We ran PBE+D3 on wurtzite GaSb (P6_3mc, No. 186) (ε_[11-20] = +1.2%, uniaxial) and found that its softest optical mode frequency at q = 0 (negative if unstable) is 75.91 cm^-1.
We ran r2SCAN+rVV10 on 1T-TaSe2 (P-3m1, No. 164) (-2.25% biaxial (0001) strain at constant perpendicular cell length) and found that its softest optical mode frequency at q = 0 (negative if unstable) is 155.0 cm^-1.
We ran GGA-PBEsol on Tl2SeBr6 (Fm-3m, No. 225) and found that its softest optical mode frequency at q = 0 (negative if unstable) is -29.04 cm^-1.
When 2H-WSSe is calculated with PBE+D3(BJ), the softest optical mode frequency at q = 0 (negative if unstable) is 28.58 cm^-1, the average electronic part of the relative permittivity is 12.45 and the isotropically averaged refractive index n(λ → ∞) is 3.528.
When rock-salt ZnO (Fm-3m, No. 225) (biaxial ε∥ = +1%, (001) plane) is calculated with r2SCAN+D3(BJ)-ATM, the softest optical mode frequency at q = 0 (negative if unstable) is 212.6 cm^-1.
When Fe3LaSi2 (P6/mmm, No. 191) is calculated with SevenNet-l3i5 (machine-learned potential), the softest optical mode frequency at q = 0 (negative if unstable) is 61.03 cm^-1.
We ran SCAN on hcp Al and found that its softest optical mode frequency at q = 0 (negative if unstable) is 134.1 cm^-1.
We ran MACE-MPA-0 (machine-learned potential) on Ni3PtCo3W (P-4m2, No. 115) and found that its softest optical mode frequency at q = 0 (negative if unstable) is 98.99 cm^-1.
When InAl2P2As (Imm2) is calculated with GFN1-xTB (tight binding), the softest optical mode frequency at q = 0 (negative if unstable) is 51.01 cm^-1.
When TaZrN2 (P-6m2, No. 187) is calculated with SevenNet-0 (machine-learned potential), the softest optical mode frequency at q = 0 (negative if unstable) is 121.4 cm^-1.
We ran PBE+D3(BJ) on CdI2-type NiTe2 (biaxial ε∥ = -1%, (0001) plane) and found that its softest optical mode frequency at q = 0 (negative if unstable) is 87.73 cm^-1.
When Cu3Au-type Pt3Sc (using the TiPt3 cell parameters) is calculated with GGA-PBE, the softest optical mode frequency at q = 0 (negative if unstable) is 129.5 cm^-1.
When In8P2As3Sb3 (P3m1) is calculated with MACE-MPA-0 (machine-learned potential), the softest optical mode frequency at q = 0 (negative if unstable) is 19.31 cm^-1.
When Al10Ni3PtRh (Pm, No. 6) is calculated with MACE-MPA-0 (machine-learned potential), the softest optical mode frequency at q = 0 (negative if unstable) is 37.08 cm^-1.
We ran PET-MAD-S 1.6 (machine-learned potential) on PdK2C2 (P-3m1, No. 164) (ε_[0001] = +2.4%, uniaxial) and found that its softest optical mode frequency at q = 0 (negative if unstable) is 60.47 cm^-1.
When Al2TiLaO6 (P4/mmm, No. 123) is calculated with SevenNet-l3i5 (machine-learned potential), the softest optical mode frequency at q = 0 (negative if unstable) is -334.6 cm^-1.
We ran GGA-PBE on chalcopyrite CdSiAs2 and found that its softest optical mode frequency at q = 0 (negative if unstable) is 45.51 cm^-1.
We ran rVV10 on Ge2Au2Te5 (P-3m1, No. 164) and found that its softest optical mode frequency at q = 0 (negative if unstable) is -43.53 cm^-1.
We ran GGA-PBEsol on Ca2ZnH6 (I4/mmm) and found that its softest optical mode frequency at q = 0 (negative if unstable) is -117.7 cm^-1.
When YSc2N3 (Immm) is calculated with r²SCAN, the softest optical mode frequency at q = 0 (negative if unstable) is 161.9 cm^-1.
We ran GGA-PBE on HfZrPb2O6 (R3m, No. 160) and found that its softest optical mode frequency at q = 0 (negative if unstable) is -64.03 cm^-1, its average electronic part of the relative permittivity is 5.820, its isotropically averaged refractive index n(λ → ∞) is 2.413 and its ne − no is -0.054.
We ran GGA-PBE on α-Zr (P63/mmc) and found that its softest optical mode frequency at q = 0 (negative if unstable) is 75.40 cm^-1.
When AlSb (Cmcm, No. 63) (ε_[010] = -3%, uniaxial) is calculated with GGA-PBEsol, the softest optical mode frequency at q = 0 (negative if unstable) is 62.91 cm^-1.
When GaAlAs2 (P3m1) (-0.8% biaxial strain in the (0001) plane) is calculated with GFN1-xTB (tight binding), the softest optical mode frequency at q = 0 (negative if unstable) is 42.56 cm^-1.